compound; case; theory; remark; result
bond scission CH3CH(CH3)OH* → CH3CH(CH3)O* + H* on Mo(110) bearing 1.1 coadsorbed toluene per nm²; supercell area of 1.75 nm²; harmonic transition-state theory on optB88-vdW//rev-vdW-DF2; "the same calculation in rev-vdW-DF2 missed its lab check on clean surfaces' barriers; may be too fast, as any rise to the separated fragments isn't counted"; "log10 of the forward rate constant in s⁻¹ at 200 °C 11.4; log10 of the forward rate constant in s⁻¹ at 300 °C 11.7; log10 of the forward rate constant in s⁻¹ at 400 °C 11.9"
reaction Ir(C2H4)2(acac)* → Ir(CH3C(O)CC(CH3)O)(C2H4)2* + H* on Ir(111) precovered with 15.5 Zn per nm²; 1.61 nm² cell, acac: acetylacetonate; harmonic transition-state theory on r2SCAN+rVV10//rev-vdW-DF2; "the same calculation in rev-vdW-DF2 missed its lab check on clean surfaces' barriers; the barrier may be far too high, as the path may not begin at the reactant's lowest pose; may be too fast, as any rise to the separated fragments isn't counted"; "log10 of the forward rate constant in s⁻¹ at 200 °C 0.7; log10 of the forward rate constant in s⁻¹ at 300 °C 2.7; log10 of the forward rate constant in s⁻¹ at 400 °C 4.1; log10 of the reactive uptake coefficient per gas-surface collision at T = 300 °C -6.9"
dissociation of adsorbed H2 into 2 adsorbed H on Al/Ni-terminated NiAl(110) precovered with N(CH3)2 at 4.3 per nm²; supercell area of 0.94 nm²; harmonic transition-state theory on optB88-vdW//rev-vdW-DF2; "the same calculation in rev-vdW-DF2 missed its lab check on clean surfaces' barriers; the barrier may be far too high, as the path may not begin at the reactant's lowest pose"; "log10 of the forward rate constant in s⁻¹ at 200 °C 5.9; log10 of the forward rate constant in s⁻¹ at 300 °C 6.5; log10 of the forward rate constant in s⁻¹ at 400 °C 7.0; log10 of the reverse reaction rate per site in s⁻¹ at unit coverages and 300 °C 4.2"
dissociation of adsorbed CH3CH2I into CH2CH2I* and H* on Ru(0001) bearing 1.3 2,3-dimethyl-1,3-butadiene per nm²; 1.59 nm² cell, dmbd: 2,3-dimethylbutadiene; harmonic transition-state theory on optB88-vdW//rev-vdW-DF2; "the same calculation in rev-vdW-DF2 missed its lab check on clean surfaces' barriers; may be too fast, as any rise to the separated fragments isn't counted; a reactant or product has no intact minimum; further bonds break past the saddle"; "log10 of the forward rate constant in s⁻¹ at 200 °C 12.3; log10 of the forward rate constant in s⁻¹ at 300 °C 12.4; log10 of the forward rate constant in s⁻¹ at 400 °C 12.5"
*(CH3)2NNH2 → *CH3N(CH2)NH2 + *H on CH2CHCH2*-precovered Rh(111), 3.0 CH2CHCH2* nm⁻²; supercell area of 1.01 nm²; harmonic transition-state theory on r2SCAN+rVV10//rev-vdW-DF2; "the same calculation in rev-vdW-DF2 missed its lab check on clean surfaces' barriers; the barrier may be too high, as the path starts above the reactants' lowest state; the layer rearranges into a higher form than its reference, and a lower one may exist; the slab's lower magnetic state isn't used; may be too fast, as any rise to the separated fragments isn't counted"; "log10 of the forward rate constant in s⁻¹ at 200 °C 4.0; log10 of the forward rate constant in s⁻¹ at 300 °C 5.6; log10 of the forward rate constant in s⁻¹ at 400 °C 6.8"